Computed values

Crystal & Space group & System & Theory & Remark & Result & experiment \\
\hline
Hf3Pt2NiAl3 & P31m & - & DFT (PBEsol) & - & density of states within about 0.4 eV of the Fermi level 0.370 states/eV per atom & - \\
SiO2 & C2/m & S substituting for O (site 2 of 8), 1 in 24 & r2SCAN meta-GGA & - & calculated widest gap near the Fermi level 5.214 eV; calculated gap between filled and empty levels 5.214 eV & undoped SiO2 (amorphous): band gap = 8.9 eV (approximate) \\
tetragonal Sc₄RuCo & I422 & (100) surface plane, 6.3 Å thick layer & DFT (PBEsol) & - & density of states within about 0.2 eV of the Fermi level 0.979 states/eV per atom & - \\
orthorhombic Mo₃Pd₁₃ & Amm2 & Vac_Mo× (next to 1 Mo and 11 Pd), in the molybdenum-rich limit, using a cell of 32 atoms & r2SCAN+rVV10+SOC & doubtful: it includes the strain energy of another functional's geometry & defect formation energy 1.66 eV & - \\
MoRuNi & - & (010) surface slab, ~8 Å thick, indexed on the ordered crystal's axes & DFT-LDA & - & density of states within about 0.2 eV of the Fermi level 1.134 states/eV per atom & - \\
hexagonal Zr₆CuTe₂ & P6̄2m & (101̄0) surface plane, 19.7 Å thick layer & optB88-vdW & - & work function 3.83 eV & - \\
tetragonal Ni₇GaAs₂ & I4/mmm & (100) surface plane, 3.6 Å thick layer & HSE06 hybrid DFT & - & calculated band gap 0.00 eV & - \\
orthorhombic CsRb₃OBr₂ & Immm & - & TPSS & doubtful: it includes the strain energy of another functional's geometry & energy of formation -1.47 eV per atom & - \\
orthorhombic LaCuHf₂N₄ & Cmcm & Sr_La, 1 of 6 replaced & PET-MAD-S 1.6 (machine-learned potential) & - & substitution energy 1.21 eV & - \\
Ta5Mo4 & P-3m1 & Mn substituting for Mo (next to 8 Ta), 1 in 16 & r2SCAN meta-GGA & - & density of states within about 0.4 eV of the Fermi level 0.755 states/eV per atom & - \\
trigonal IrCo & P3̄m1 & (101̄0) surface plane, 6.9 Å thick layer & HSE06 hybrid DFT & - & density of states within about 0.2 eV of the Fermi level 0.466 states/eV per atom; spin polarisation near the Fermi level 5.79 %; largest spin moment on one atom 2.244 μB & - \\
SnGeSe₄ & - & free-standing 2D crystal & EV93 & - & electron affinity 4.87 eV & - \\